DFT results

| Crystal | Case | Method | Shortest bond length from Ce to the ligand's phenolic O [Å] | Longest bond length from Ce to the ligand's phenolic O [Å] | r(Ce-OH) [Å] | r(Ce–O_water) [Å] |
|---|---|---|---|---|---|---|
| aqueous [Ce(C6H4O2)2(OH)(H2O)]²⁻ ion | roughly trigonal prismatic, doublet, ligand bound by 4 phenolic O; ligand, in any protonation state: catecholate | B3LYP-D4/C-PCM with no outer waters | 2.379 | 2.496 | 2.320 | 2.833 |